crystal  symmetry  method  result  measured
olivine Fe2SiS4  -  r²SCAN  Neel temperature 121 K; mean field temperature 219 K; magnon bandwidth 45 meV; fastest magnon speed 6.9 km/s  Néel temperature = 126 K (olivine)
Sc2CoCu  P4/mmm  r²SCAN  Curie Weiss temperature 343 K  -